## monoclinic TaZnSrN3 (space group #9)
DD-RSH-CAM with spin-orbit coupling results
theoretical energy band gap: 4.2 eV

## orthorhombic TiO2 (space group #60)
DD-r2SCANH results
theoretical energy band gap: 3.8 eV
experiment: TiO2 (phase not stated): band gap 3.1 eV (298 K)

## trigonal Be31ZnO32 (space group #156)
r2SCAN results
theoretical energy band gap: 7.2 eV

## trigonal NbInBr6 (space group #149)
r2SCAN+rVV10 results
theoretical energy band gap: 0.6 eV